Simulation summary

Formula	Case	Method	Remark	¹⁷O quadrupole coupling C_Q (eQV_zz/h) [MHz]
amorphous InGaZnO_x (In/Ga/Zn molar ratio 3/1/1)	O atom (bonded to 3 In and 1 Zn; 3.45 Å from the defect) at an O vacancy holding two H (charge +2; as one H on metal and a hydroxyl; the missing O was bonded to 2 In and 2 Zn; nearest metals In at 2.0 Å, Zn at 2.2 Å, In at 2.4 Å, Zn at 2.7 Å and Zn at 3.1 Å)	LAK on r2SCAN geometries	such values missed their lab check; a learned potential made the glass	1.58
amorphous InGaZnO_x (In/Ga/Zn molar ratio 4/2/3)	O atom (bonded to 1 Ga and 3 Zn at 1.93 to 2.09 Å), defect-free, quenched sample 1	HSE06 on r2SCAN geometries	such values missed their lab check; a learned potential made the glass	4.39
amorphous InGaZnO_x (In/Ga/Zn molar ratio 4/1/1)	O atom (bonded to 2 In and 1 Zn; 3.55 Å from the defect) at interstitial H (charge -1; as H on metal; nearest metals In at 1.9 Å, In at 2.0 Å, Ga at 2.8 Å, In at 3.0 Å and In at 3.1 Å)	HSE06 on r2SCAN geometries	such values missed their lab check; a learned potential made the glass; usually not the lowest form at this charge; the sign means little, as η is near 1	4.38
low-density amorphous structure of InGaZnO$_4$ at 5.53 grams per cubic centimetre	O atom (bonded to 2 Ga and 1 Zn; 3.31 Å from the defect) at interstitial H (charge -1; as H on metal; nearest metals In at 1.9 Å, In at 2.0 Å, Zn at 2.2 Å, Ga at 3.2 Å and Zn at 3.3 Å)	LAK on r2SCAN geometries	such values missed their lab check; a learned potential made the glass; usually not the lowest form at this charge	4.57